r2SCAN molecular dynamics gives the recoil ejection of H2O from the surface of α-quartz SiO2(0001) with 9.7 geminal silanols per nm², then modified (added HF: 0.7 per nm²) (kick along the outward normal to the group H2O as a whole, which has no covalent bonds to the surface and whose O lies 0.68 Å below the highest atom, 1.44 nm² cell at 0 K, one trajectory after a recoil of 0.7894 eV) (remark: may be off, as the trajectory didn't conserve energy well) a largest force drawing H2O back toward the surface of 0.38 eV/Å, a H2O rise at max. force of 0.74 Å, an outgoing polar angle θ_out of H2O at the point of escape of 16 degrees, an E_trans,∥(H2O) on clearing the surface of 0.02 eV, a kinetic energy of H2O in its center-of-mass frame as it clears the surface of 0.00 eV and an instantaneous kinetic energy of the substrate atoms as the H2O breaks clear of 0.03 eV.